zinc platinum oxide Zn2PtO4 [Cmmm]; DD-r²SCANH; computed band gap 3.82 eV
calcium tin oxide CaSnO3 [C2/m]; HSE06; computed band gap 4.01 eV [lab value: CaSnO3 (perovskite, Pnma): optical gap 4.44 eV]
Ti-Ta-Mo compound Ti2TaMo3 [P3m1]; r2SCAN; computed band gap 0.00 eV
YCd2AsO6 [R3]; HISS; computed band gap 4.69 eV
LaYLuF3Br6 [Cm]; HSE06+D3(BJ); computed band gap 4.74 eV
InGa5ScP7 [R3m]; revPBE0+SOC; computed band gap 2.37 eV
vanadium titanium germanide VTiGe [P-62m]; HISS; computed band gap 0.00 eV
CsTlSnF6 [P312]; PBEsol (remark: doubtful: two programs disagree under PBEsol); computed band gap 4.61 eV